First-principles data

vacant Al site on the Al-terminated (111) facet of OsAl (structure type CsCl), without reconstruction, thermodynamically most stable termination by PBEsol + transition-state theory with r²SCAN vibrations (remark: the same calculation in r2SCAN missed its lab check on pure metals' adatoms; its lowest form is Os vacancy plus Os on Al's site; this ideal face wouldn't be stable in equilibrium) => log10 of the defect's own diffusion coefficient in cm²/s at 300 °C -18.6, log10 of the surface mass-transport diffusivity δD in cm³/s at 100 °C (stoichiometric crystal) -41.0, log10 of the surface mass-transport diffusivity δD in cm³/s at 300 °C (stoichiometric crystal) -30.9, log10 of the surface mass-transport diffusivity δD in cm³/s at 400 °C (stoichiometric crystal) -28.1